Simulation summary

clean (111) surface of aluminum, Al atom (in CH3Al; bonded to C, and to 3 Al of the surface) of the adsorbed product of the step AlMe2* → AlMe* + Me* (earlier: AlMe3 monomer dissociates at its bond to Me), at a coverage of 0.91/nm² / RPBE ΔSCF on r²SCAN+rVV10 geometries (remark: not checked against measurements; the product may have lower forms) / core-level Al 2p3/2 binding-energy shift (relative to Al bonded to 3 C in gaseous AlMe3, after adding the adsorbate-free surface's work function): -2.83 eV
hydroxyl-covered hexagonal La$_{2}$O$_{3}$(0001) bearing 10.0 OH groups per square nanometer, Al atom (in C3H8AlO2; bonded to 2 O, and to 2 O of the surface) of the adsorbed product of the step O-AlMe(OiPr)* + H2O → O-Al(OH)(OiPr)* + CH4 (earlier: AlMe2(OiPr) monomer binds at O-H and loses Me as CH4), at a coverage of 0.83/nm² / HSE06 ΔSCF on r²SCAN+rVV10 geometries (remark: not checked against measurements; one of several forms of this termination; the surface is metastable, as it has a lower form; the product may have lower forms; a little less sure, as it converged slowly) / core-level Al 2p3/2 binding-energy shift (relative to Al bonded to O and 2 C in gaseous AlMe2(OiPr)): -2.25 eV
bare, unpassivated (10$\bar{1}$0) AlN, surface Al atom (bonded to 3 N, and to O of the adsorbate; level with the adsorbate-free surface's top heavy atom; Al-N 1.87 to 1.90 Å, Al-adsorbate O 1.88 Å; one of 3 alike) beside intact adsorbed W(CO)6, at a coverage of 1.08/nm² / r²SCAN ΔSCF on r²SCAN+rVV10 geometries (remark: its lab check passed, but had no case like this; at best metastable, as a reacted form is lower; a bond of the surface opens) / core-level Al 2p3/2 binding-energy shift (relative to the substrate's own line): 1.33 eV / initial-state part of the Al 2p3/2 shift (relative to the substrate's own line): 1.17 eV / final-state (screening) part of the Al 2p3/2 shift (relative to the substrate's own line): 0.16 eV
bare α-Al$_{2}$O$_{3}$ (1$\bar{1}$02) substrate, surface Al atom (bonded to 5 O, and to N of the adsorbate; 0.2 Å below the adsorbate-free surface's top heavy atom) beside intact adsorbed pyridine, at a coverage of 0.82/nm² / r²SCAN ΔSCF on r²SCAN+rVV10 geometries / core-level Al 2p3/2 binding-energy shift (relative to the substrate's own line): -0.10 eV / initial-state part of the Al 2p3/2 shift (relative to the substrate's own line): -0.18 eV / final-state (screening) part of the Al 2p3/2 shift (relative to the substrate's own line): 0.08 eV